Q: What does PBEsol give for the band of the O-H stretch of OH bonded to Si (one mode per cell) at the reacting site before the step O-SiMe3* + MgCp2 → O-Mg(C5H5)* + Si(C5H5)Me3 (earlier: SiMe3(NMe2) binds at O-H and loses NMe2 as HNMe2) on alpha-cristobalite SiO2 (101) surface carrying 4.9 × 10¹⁴ single silanols/cm² (cell area 1.6 nm²) (remark: not checked against measurements; rough, from few k-points)?
A: The infrared intensity (per cell, summed over both in-plane directions) is 250 km/mol.

Task: estimate the PBEsol result for randomly placed interstitial F atoms in Al3Sc (space group Pm-3m) (5.8 per 100 lattice sites) (remark: the interstitials may not be on their most stable site).
Answer: density 3.06 g/cm³ and volume change from the perfect crystal with as many sites (uncertain by 0.5 points or more) 4.4 %